Computed values

Formula; Symmetry; Functional; Remark; Highest zone-center phonon [cm⁻¹]
ZrTaNiSi3 (zirconium tantalum nickel silicide); Amm2; DFT (PBEsol); without LO-TO splitting; 391
Sc3AsS2; Immm; hybrid DFT (HSE06); without LO-TO splitting; 310